First-principles data

| Crystal | Space group | System | Method | Remark | Result |
|---|---|---|---|---|---|
| Ti2Co3Al | No. 65 | (100) face, 8.2 Å thin film | r2SCAN+rVV10 | doubtful | near-Fermi-level density of states (DOS, window half-width ≈ 0.2 eV) 0.481 states/eV per atom; spin polarization P close to the Fermi level -2.20 %; maximum site-projected spin moment 1.298 μB |
| Fe8Al | I4/mmm | neutral Al-on-Fe antisite (next to 2 Al and 12 Fe), 27-atom cell | r2SCAN | doubtful | total spin magnetic moment of the cell 58.57 μB |
| V2SeS | No. 26 | - | SCAN | - | optical reflectivity at a wavelength of 589 nm 48.55 %; index of refraction n for 589 nm light 3.360; extinction coefficient at 589 nm 2.667; index of refraction n for 193 nm light 2.029; extinction coefficient at 193 nm 2.247 |
| In2Sb4Se4Te5 | - | Ge_Sb (site 3 of 4) in a sheet, 12.5% Ge substitution | HSE06 | - | calculated occupied-unoccupied gap 0.000 eV |